DFT results

Compound; Case; Method; Remark; Etch product desorption energy [eV]
m-HfO2(-111) chlorinated to 9.2 Cl per nm²; reaction Hf(NMe3)2* + 4 Cl* → Hf vacancy + HfCl4(NMe3)2(g) at a top Hf atom (originally bonded to 4 O and 3 Cl), 1.31 nm² cell; RPBE//r²SCAN+rVV10; "not checked against measurements; a state may be metastable; includes the strain of a crowded layer; may include a rearrangement of the surface"; -0.29
amorphous Al2O3 with 7.2 F per nm²; reaction AlCl2* + F* → Al vacancy + AlFCl2(g) at a top Al atom (originally bonded to 2 O and 2 F), 1.11 nm² cell; RPBE//r²SCAN+rVV10; "not checked against measurements; a state may be metastable; one patch of a glass that a learned potential made; the surface is metastable, as it has a lower form"; 1.62
α-AlF3(01-12) decorated with a single added AlF3 unit; reaction Al(NH3)2* + 3 F* → AlF3(NH3)2(g) at the added Al atom (originally bonded to 5 F), 1.92 nm² cell; ωB97M-V//r²SCAN+rVV10; "not checked against measurements; a state may be metastable"; 3.51